{"compound": "Rb₂LiPbI₅", "space_group": "Cmc2₁", "method": "r2SCAN+rVV10", "volume [Å³/atom]": 40.6}
{"compound": "C₁₆H₁₇NO₅", "space_group": "P1̄", "method": "r2SCAN+rVV10", "heat of formation [eV atom⁻¹]": -0.32}
{"compound": "YMgAu2", "space_group": "Fm-3m", "method": "r²SCAN", "imaginary part of the interband dielectric function at 0.5 eV": 70, "imaginary part of the interband dielectric function at 0.75 eV": 42, "imaginary part of the interband dielectric function at 1 eV": 17, "imaginary part of the interband dielectric function at 1.25 eV": 8.5, "imaginary part of the interband dielectric function at 1.5 eV": 6.3, "imaginary part of the interband dielectric function at 2 eV": 4.7}
{"compound": "Mg4RuIrSi2", "space_group": "P-6m2", "method": "r²SCAN", "R(450 nm) [%]": 51, "R(550 nm) [%]": 49, "R(633 nm) [%]": 47, "R(650 nm) [%]": 50}
{"compound": "La3RhGa3Ge2", "space_group": "P-62m", "method": "r²SCAN", "color coordinate L*": 78, "CIELAB a*": 2, "b* value": 1, "C*_ab": 2}
{"compound": "SrNi₂Ga₅", "space_group": "Immm", "method": "r²SCAN", "color coordinate L*": 80, "CIELAB a*": 2, "b* value": 9, "C*_ab": 9}
{"compound": "C₇H₁₃Cl₃HgN₂", "space_group": "Cc", "method": "r2SCAN+rVV10", "band gap pressure coefficient [meV/GPa]": -87.8, "calculated volume deformation potential of the band gap a_V [eV]": 0.94, "calculated volume deformation potential of the minimum direct band gap [eV]": 1.12, "B [GPa]": 10.7}
{"compound": "Rb₂Cu₂USe₄", "space_group": "C2/m", "method": "r2SCAN+rVV10 shifted to the HSE06 gap", "calculated absorption edge offset above E_g [eV]": 0.30, "direct absorption edge (α = 10 μm⁻¹) [eV]": 2.43, "linear absorption coefficient (direct transitions, 589 nm) [per μm]": 2.0, "ideal PCE at 0.5 μm absorber thickness (direct transitions only) [%]": 19.4}
{"compound": "Y2In5Ge", "space_group": "Pmmm", "method": "r²SCAN", "Ge 4s PDOS per atom integrated over occupied states": 1.5, "centre of gravity of the occupied Ge 4s states with respect to the Fermi energy [eV]": -8.10, "Ge 4p PDOS per atom integrated over occupied states": 2.6, "centre of gravity of the occupied Ge 4p states with respect to the Fermi energy [eV]": -2.86}
{"compound": "CrCl2", "space_group": "Pnnm", "method": "HSE06", "calculated bandgap [eV]": 3.53}
{"compound": "Hf₆CN", "space_group": "P3̄1c", "method": "r²SCAN", "⟨q_Bader⟩(Hf) [e]": 0.74, "⟨q_Bader⟩(C) [e]": -2.40, "⟨q_Bader⟩(N) [e]": -2.04}
{"compound": "Rb2CaBe2S4", "space_group": "C2/m", "method": "r²SCAN", "E_hull [meV/atom]": 43, "cohesive energy per atom [eV atom⁻¹]": 4.08, "theoretical density [g cm⁻³]": 2.89}